| Formula | Case | Theory | Remark | Result |
|---|---|---|---|---|
| amorphous In-Ga oxide (In:Ga = 3:1) | O atom (neighbours Ga at 1.82 Å (which has 4 O), In at 2.23 Å (5 O), In at 2.24 Å (5 O)), defect-free, quenched sample 3, 1 eV broadening, energy scale calibrated to ZnO's measured peak | r2SCAN with half a core hole | not checked against measurements; a learned potential made the glass | peak cross-section of the O K-edge absorption (1st of 4 peaks) 1.02 Mb; peak cross-section of the O K-edge absorption (2nd of 4 peaks) 1.10 Mb; peak cross-section of the O K-edge absorption (3rd of 4 peaks) 1.01 Mb; peak cross-section of the O K-edge absorption (4th of 4 peaks) 0.48 Mb |
| Ga-Zn-O in the amorphous phase (Ga:Zn at. ratio 2:1) | O atom (neighbours Ga at 1.82 Å (which has 4 O), Ga at 1.95 Å (5 O), Zn at 1.98 Å (4 O)), defect-free quenched configuration #4, spectral broadening 1 eV, measured ZnO peak used as the energy calibration standard | r2SCAN with a full core hole | not checked against measurements; a learned potential made the glass | peak cross-section of the O K-edge absorption (1st of 2 peaks) 1.04 Mb; peak cross-section of the O K-edge absorption (2nd of 2 peaks) 0.80 Mb |
| In-Ga-O in the amorphous phase (In:Ga at. ratio 1:5) | O atom (neighbours Ga at 1.86 Å (which has 4 O), Ga at 1.87 Å (4 O), In at 2.17 Å (6 O)), defect-free quenched configuration #8, spectral broadening 1 eV, measured ZnO peak used as the energy calibration standard | LAK with a full core hole on r2SCAN geometries | not checked against measurements; a learned potential made the glass | peak cross-section of the O K-edge absorption (1st of 4 peaks) 0.95 Mb; peak cross-section of the O K-edge absorption (2nd of 4 peaks) 0.99 Mb; peak cross-section of the O K-edge absorption (3rd of 4 peaks) 0.38 Mb; peak cross-section of the O K-edge absorption (4th of 4 peaks) 0.32 Mb |
| non-crystalline In–Ga–Zn oxide with [In]:[Ga]:[Zn] = 3:2:1 | O atom (neighbours In at 2.11 Å (which has 5 O), In at 2.15 Å (6 O), In at 2.22 Å (6 O), In at 2.40 Å (6 O)), defect-free quenched configuration #7, spectral broadening 1 eV, measured ZnO peak used as the energy calibration standard | LAK with a full core hole on r2SCAN geometries | not checked against measurements; a learned potential made the glass | peak cross-section of the O K-edge absorption (1st of 3 peaks) 1.01 Mb; peak cross-section of the O K-edge absorption (2nd of 3 peaks) 0.81 Mb; peak cross-section of the O K-edge absorption (3rd of 3 peaks) 0.38 Mb |
| In-Zn-O in the amorphous phase (In:Zn at. ratio 5:1) | O atom (neighbours In at 2.08 Å (which has 6 O), In at 2.09 Å (5 O), In at 2.12 Å (6 O), In at 2.53 Å (7 O)), defect-free quenched configuration #6, spectral broadening 1 eV, measured ZnO peak used as the energy calibration standard | LAK with a full core hole on r2SCAN geometries | not checked against measurements; a learned potential made the glass | peak cross-section of the O K-edge absorption (1st of 2 peaks) 0.87 Mb; peak cross-section of the O K-edge absorption (2nd of 2 peaks) 0.77 Mb |
| Ga-Zn-O in the amorphous phase (Ga:Zn at. ratio 1:5) | O atom (neighbours Ga at 1.81 Å (which has 4 O), Zn at 1.95 Å (4 O), Zn at 1.95 Å (4 O); 3.22 Å from the defect) at an O vacancy (charge 0; the missing O was bonded to 1 Ga and 3 Zn; nearest metals Zn at 1.4 Å, Zn at 1.8 Å, Zn at 1.9 Å, Ga at 3.0 Å and Zn at 3.4 Å), broadening of 1 eV, energy axis shifted so the ZnO peak matches experiment | r2SCAN with a full core hole | not checked against measurements; a learned potential made the glass; includes a lasting rearrangement of the glass | peak cross-section of the O K-edge absorption (1st of 3 peaks) 1.10 Mb; peak cross-section of the O K-edge absorption (2nd of 3 peaks) 0.91 Mb; peak cross-section of the O K-edge absorption (3rd of 3 peaks) 0.40 Mb |
| non-crystalline In–Ga–Zn oxide with [In]:[Ga]:[Zn] = 1:3:6 | O atom (neighbours Zn at 1.85 Å (which has 3 O), Ga at 1.96 Å (5 O), Zn at 1.98 Å (4 O), Zn at 2.10 Å (4 O); 3.27 Å from the defect) at an O vacancy (charge 0; the missing O was bonded to 4 Zn; nearest metals Zn at 1.6 Å, Zn at 1.8 Å, Zn at 1.9 Å, Zn at 2.6 Å and Ga at 3.5 Å), broadening of 1 eV, energy axis shifted so the ZnO peak matches experiment | LAK with a full core hole on r2SCAN geometries | not checked against measurements; a learned potential made the glass | peak cross-section of the O K-edge absorption (1st of 3 peaks) 0.77 Mb; peak cross-section of the O K-edge absorption (2nd of 3 peaks) 0.86 Mb; peak cross-section of the O K-edge absorption (3rd of 3 peaks) 0.57 Mb |
| non-crystalline In–Ga–Zn oxide with [In]:[Ga]:[Zn] = 1:4:1 | O atom (neighbours Ga at 1.87 Å (which has 4 O), Zn at 1.89 Å (4 O), Ga at 1.90 Å (5 O)), defect-free quenched configuration #5, spectral broadening 1 eV, measured ZnO peak used as the energy calibration standard | r2SCAN with half a core hole | not checked against measurements; a learned potential made the glass | peak cross-section of the O K-edge absorption (the only peak) 1.28 Mb |